We ran DFT-PBEsol on Li2TaNbO6 (space group R-3) (+3% [11-20] uniaxial strain) and found that its calculated bandgap is 2.76 eV.
When Pb2ZrTiO6 (space group P4/mmm) (started as Pmmm) is calculated with LAK, the V/N is 13.7 A^3/atom.